DFT results

trigonal ZrP2O6H2 in P-3m1, no. 164, (0001) in-plane biaxial strain of +1.6% / rev-vdW-DF2 / computed VBM–CBM gap 4.02 eV
Zr2Hf2C3N in R-3m / SevenNet-l3i5 (machine-learned potential) (remark: without LO-TO splitting) / highest-frequency Γ mode without LO–TO splitting 637 1/cm
monoclinic C5FeO5 in C2/c, no. 15, pressure: 4 GPa / DFT (LDA) / average electron effective mass 4.32 m_0
SrS3 in Aea2, -1.2% biaxial strain in the (001) plane / hybrid DFT (HSE06) / computed VBM–CBM gap 2.22 eV
rhombohedral Ti3Nb3Pb2 in R32, no. 155 / DFT (LDA) / V/N 17.7 Å³/atom
hexagonal GdGa2 in P6/mmm, no. 191, +2% [1-100] uniaxial strain / DFT-PBEsol / average strain perpendicular to the loading direction -0.572 %
hexagonal AuPb in P63/mmc, no. 194 / PET-OMat-S (machine-learned potential) / V/N 26.6 Å³/atom
triclinic Fe2Si8As3P5 in P1, no. 1, P1 ordering, 53% unlike pairs / PET-OMat-S (machine-learned potential) / V/N 16.9 Å³/atom
CaTiN2 in Pmmn / DFT (LDA) / computed Eg^dir 0.653 eV
3R graphite (carbon), +0.75% [11-20] uniaxial strain / r2SCAN+rVV10 / E_strain 1.562 meV atom⁻¹ / stress along the uniaxial loading direction (positive for tension) 7.860 GPa
FeCoPtNi in Pmmm / EAM (force field) / V/N 11.7 Å³/atom
triclinic CaTiSiGeO7 in P1, no. 1 / rigid-ion Morse (force field) / minimum optical phonon frequency ω_min at the Γ point (imaginary modes negative) 128.5 1/cm
trigonal Ti4Se7Te in P3m1, no. 156 / N12 / density of states within about 0.4 eV of the Fermi energy 0.447 states/eV per atom
Fe7InN2 in Fm-3m, +0.75% biaxial strain in the (001) plane / DFT-PBEsol / calculated density 8.244 g/cm3 / mean nearest-neighbour distance 2.039 Å / shortest In nearest-neighbour distance 2.664 Å / d_max from In to its first coordination shell 2.679 Å / relative change in the (001) interplanar spacing -0.429 %
monoclinic Bi4GeSe3 in P2/c, no. 13 / DFT-PBEsol / density of states within about 0.4 eV of the Fermi energy 0.455 states/eV per atom
monoclinic Fe2PdNi6 in C2/m, no. 12 / hybrid DFT (HSE06) / total magnetic moment per atom 1.27 μ_B/atom